Computed values

Q: What does MACE-MPA-0 (machine-learned potential) give for a (11-20)-oriented trigonal ordered Ge0.5SiSn0.5C surface (P3m1) (7.1 Å film)?
A: The γ_surf is 0.88 J m⁻².

Task: estimate the PBEsol result for the As_P defect in tetragonal GaPO4 (I-4) (1 in 5) (remark: doubtful: it includes the strain energy of another functional's geometry).
Answer: substitutional energy 3.91 eV

Q: What does LDA give for the Zn_Fe defect in hexagonal Fe2BaS4 (P63) (1 in 8)?
A: The total magnetization of the cell is 4 μ_B and the largest local magnetic moment (spin contribution) is 2.686 μ_B.

Task: estimate the RPBE+D3 result for monoclinic ordered SrCaSn0.75Ge0.25 (Pm) (remark: doubtful: it includes the strain energy of another functional's geometry).
Answer: formation energy per atom -0.62 eV per atom